1. bilayer of α-In2Se3-type In2Te3 (fourfold side up) on α-In2Se3-type In2Te3 (fourfold side down) with its upper layer shifted 1/6 of the cell's long diagonal from AbBcA AcBbA stacking, sites lettered from the bottom, anions in capitals, AbBcA BaCcB is at 1/3: r2SCAN+rVV10 (remark: not checked against measurements; a layer's own planes slip at some shifts, so it may keep its form only by symmetry) stacking energy ΔE_stack relative to the AbBcA BaCcB registry 62.07 meV per unit cell, vdW gap d_vdW (atomic plane to atomic plane) 3.454 Å, electrostatic potential difference (vacuum above minus vacuum below) 83.9 mV
2. diamond cubic silicon, iron–gold defect pair (Feᵢ–Au(Si)), charge 0, spin 3/2, about Cs symmetry, nucleus: Si with 3 Si at 2.34 to 2.39 Å, 1 Au at 2.47 Å and 1 Fe at 2.57 Å, 2.57 Å from the atom with the most spin, mean of 2 alike: HSE06 (remark: the isotropic part lacks core polarization) smallest-magnitude principal value of the ²⁹Si hyperfine tensor 3.83 MHz, ²⁹Si principal hyperfine coupling constant (intermediate in magnitude) 8.96 MHz, largest-magnitude principal value of the ²⁹Si hyperfine tensor 15.8 MHz
3. α-cristobalite SiO2(101) with 4.9 single silanols per nm², band of the umbrella of CH3 bonded to N (one mode per cell) at the reacting site before the step O-Hf(C5H5)(NMe2)(OH)* + H2O → O-Hf(C5H5)(OH)2* + HNMe2 (earlier: HfCp(NMe2)3 binds at O-H and loses NMe2 as HNMe2, then H2O replaces the grafted group's NMe2 with OH, releasing HNMe2), 1.6 nm² cell: PBEsol (remark: such values missed their lab check in r2SCAN+rVV10) harmonic normal-mode frequency 1369 1/cm
4. a-InGaO (In:Ga = 1:5), O atom (bonded to 2 In and 2 Ga; 3.32 Å from the defect) at an O vacancy (charge +2; the missing O was bonded to 1 In and 2 Ga; nearest metals Ga at 2.5 Å, In at 2.7 Å, In at 3.4 Å, Ga at 3.6 Å and Ga at 3.7 Å): r2SCAN (remark: not checked against measurements; a learned potential made the glass; includes a lasting rearrangement of the glass; without the cell's charged background, about 0.2 eV higher per unit of positive charge; with the core hole its sign may differ) initial-state contribution to the O 1s binding energy shift from the average over O atoms in the defect-free film 0.35 eV, O 1s binding energy shift without final-state effects, relative to the same atom in the absence of the defect -0.53 eV